DFT results

| Crystal | Symmetry | Case | Method | Remark | Result |
|---|---|---|---|---|---|
| RbKPdBr4 | Pmmm | - | vdW-DF2 | - | volume 36.0 Å³ per atom |
| TiV2Mn3 | P4/mmm | in the unit cell of TiNb2Mn3 | DFT-PBEsol | doubtful; without LO-TO splitting | highest zone-center phonon 289 cm⁻¹ |
| Al3As2Sb | Imm2 | - | r2SCAN+D4 | doubtful | hole mass (harmonic mean over directions) 0.254 m_e |
| Cd2Fe3Si | R-3m | +2.4% (0001) biaxial strain | mBEEF | - | density of states within about 0.2 eV of the Fermi level 0.447 states/eV per atom; spin polarisation near the Fermi level -33.90 %; largest spin moment on one atom 2.618 μB; mean in-plane stress, positive in tension 4.664 GPa |
| Ca4BiTe2Br | I4/mmm | - | GAM | doubtful | static dielectric constant 18.8 |
| Al4BNP4 | R3m | - | r2SCAN+SOC | - | formation energy -0.55 eV per atom |
| CsKPbF6 | P3m1 | -1% (0001) biaxial strain | OFR2 | - | volume 17.5 Å³ per atom |
| Sb2S2Se | R-3m | -0.75% (0001) biaxial strain | r2SCAN+rVV10 | doubtful | energy relative to the unstrained cell 1.068 meV/atom |
| Au2CuSn | P4/mmm | - | PET-OMat-S (machine-learned potential) | without LO-TO splitting | highest zone-center phonon 134 cm⁻¹ |
| Ba2La4SO7 | R3m | +1.5% (0001) biaxial strain | DFT (r2SCAN) | - | volume 22.1 Å³ per atom |
| AuSbO4 | I-4 | - | hybrid DFT (HSE06) | - | calculated smallest direct gap 3.848 eV |
| Cs2K2ZnP2 | R-3m | - | hybrid DFT (HSE06) | - | calculated band gap 1.50 eV |
| bismuth indate | R-3 | - | r2SCAN+D3(BJ) | doubtful: it includes the strain energy of another functional's geometry | formation energy -1.53 eV per atom |
| BaNiBr6 | R-3m | - | optB86b-vdW | - | density of states within about 0.2 eV of the Fermi level 0.406 states/eV per atom |
| HfZrS4 | P-3m1 | 1 + 1 superlattice | HSE06+D3(BJ) | - | calculated band gap 1.69 eV |
| Pd2In3 | P-3m1 | - | HSE03 | - | lowest optical phonon at the zone centre (negative if imaginary) 88.65 cm⁻¹ |